Simulation summary

Calculations on O vacancy in TiGe2O6 (C2/c) with hybrid DFT (HSE06) yield a (0/+2) transition level above the valence band of 3.29 eV, a (0/+2) transition level below the conduction band of 1.84 eV, a (-1/0) acceptor level above the valence band of 3.93 eV and a (-1/0) acceptor level below the conduction band of 1.19 eV.
With DFT (r2SCAN), we obtain for triclinic Ca4GeN4(010) (P-1, triclinic) (outermost layer Ca, subsurface Ca and N) (remark: The ionisation energy lies outside the usual range, so it may be wrong) a surface LUMO depth below the bulk conduction band minimum of 1.42 eV and a mean tensile surface stress (τ_11 + τ_22)/2 of 0.2 N/m.
Calculations on orthorhombic GaLa3OS5(100) (Pnma, orthorhombic) (outermost layer S, subsurface Ga) with DFT (r2SCAN) yield a calculated E_g,surf of 0.38 eV.
Calculations on the (110) surface of Y3CuO6 (P-1) (ending in O over O and Y, from the bulk band edges) with hybrid DFT (HSE06) yield an ionization energy of 6.7 eV.
With DFT (r2SCAN), we obtain for cubic DySe(110) (Fm-3m, cubic) (outermost layer DySe, subsurface DySe) an E_surf of 1.0 J m⁻².
With hybrid DFT (HSE06), we obtain for a Ni interstitial in 4H-SiC (remark: further charges may be stable) a (+1/+2) double donor level above the valence band of 0.41 eV, a (+1/+2) double donor level below the conduction band of 2.74 eV, a (0/+1) donor level above the valence band of 0.67 eV and a (0/+1) donor level below the conduction band of 2.47 eV.
With r2SCAN+rVV10, we obtain for a self-trapped electron in monoclinic TeO2 (C2/c, monoclinic) a self-trapping energy of 0.29 eV, a trap level below the conduction band edge of 1.85 eV and a distortion energy E_dist of 1.56 eV.
Calculations on substitutional B on the Si site in beta-Si3N4 (in the growth limit that most favours this defect) with r2SCAN with HSE06 band edges yield a formation energy (E_F = E_g/2) of 1.25 eV.
Calculations on substitutional F on the S site in monoclinic GaZnAgS3 (Cm, monoclinic) (under growth conditions most conducive to the defect, on the 2a site at (0.5, 0, 0.7)) with r2SCAN with HSE06 band edges yield a formation energy in the +1 charge state with the Fermi level at the valence band maximum of 0.09 eV and a formation energy in the -1 charge state with the Fermi level at the valence band maximum of 3.15 eV.
With hybrid DFT (HSE06), we obtain for AlPoI (P21/c) a calculated band gap of the monolayer of 3.26 eV.
Calculations on the (010) surface of MgP2O6 (C2/c) (ending in 2 O over Mg, from the bulk band edges) with hybrid DFT (HSE06) yield an ionization energy of 10.9 eV.
With DFT (r2SCAN), we obtain for orthorhombic IrErGe2(100) (Immm, orthorhombic) (outermost layer IrErGe2, subsurface IrErGe2) a change in distance of the outermost Ir atoms from the slab midplane on relaxation of -0.12 Å and a change in distance of the outermost Ge atoms from the slab midplane on relaxation of 0.22 Å.
Calculations on a H-site vacancy in orthorhombic CuNa2H3 (Cmce, orthorhombic) (at (0, 0.16, 0.95), Wyckoff 8f) with r2SCAN with HSE06 band edges (remark: further charges may be stable) yield a number of unpaired electrons (q = +1) of 0.00, a number of unpaired electrons (q = 0) of 1 and a number of unpaired electrons (q = -1) of 0.00.
Calculations on A15 CoV3(110) (outermost layer V, subsurface Co) with DFT (r2SCAN) yield an E_vac − E_F of 3.8 eV.
Calculations on S vacancy in WMo2Se2S4 (P3m1) (site 1b at 1/3 2/3 0.42) with r2SCAN+rVV10 with HSE06 band edges yield a ZPL for capture of a valence-band hole (initial charge state -1) of 0.90 eV, a Franck-Condon shift d_FC for capture of a hole by a center of charge -1 of 0.09 eV, a mean phonon energy of the q → q + 1 hole-capture transition with q = -1 of 28 meV, a S (Huang–Rhys, lower bound) for h⁺ capture at q = -1 of 3.1, a classical barrier ΔE_b for non-radiative hole capture in the -1 charge state of 1.97 eV and an E_em (radiative h⁺ capture, initial charge -1) of 0.82 eV.
With hybrid DFT (HSE06), we obtain for Te on a lattice site next to Au on a lattice site in Si-I a binding energy of the complex for Fermi energy at the valence band edge (positive if bound) of 0.69 eV, a binding energy of the complex for Fermi energy at mid-gap (positive if bound) of 1.54 eV, a binding energy of the complex for Fermi energy at the conduction band edge (positive if bound) of 1.92 eV and a binding energy of the complex for neutral pair from neutral constituents (positive if bound) of 2.14 eV.